DFT results

## Ga2B2P3Sb [R3m, No. 160], (0001) plane strained biaxially by +3%
PBEsol results
remark: doubtful: the gap is so narrow that the bands may be inverted
reciprocal of the direction-averaged inverse hole effective mass: 0.206 m_0

## CaPb2O5 [P-1, No. 2]
PBEsol results
remark: doubtful
reciprocal of the direction-averaged inverse hole effective mass: 1.935 m_0

## Sr3ZnO4 [Amm2]
r2SCAN results
remark: doubtful
reciprocal of the direction-averaged inverse hole effective mass: 7.024 m_0

## Sr3TiSiO7 [I4mm, No. 107]
PBEsol results
remark: doubtful
reciprocal of the direction-averaged inverse hole effective mass: 5.243 m_0

## PbS [Cmcm, No. 63], pressurized to 6 GPa
rev-vdW-DF2 results
reciprocal of the direction-averaged inverse hole effective mass: 0.170 m_0
median energy of optical transitions: 2.944 eV
measured: PbS (Fm-3m) at ambient pressure: hole mass 0.1 m_e (approximate)

## BiAlO3 [R3m]
rSCAN results
reciprocal of the direction-averaged inverse hole effective mass: 1.382 m_0
median energy of optical transitions: 6.948 eV

## 2H-LiTaS2, [1-100] axis strained by -1.5%, remaining dimensions unchanged
r2SCAN results
reciprocal of the direction-averaged inverse hole effective mass: 0.569 m_0
total energy per atom referenced to zero strain: 2.595 meV atom⁻¹
longitudinal stress in uniaxial tension (+) or compression (−): -3.510 GPa

## CaSn2O5 [C2/c, No. 15]
r2SCAN results
reciprocal of the direction-averaged inverse hole effective mass: 2.233 m_0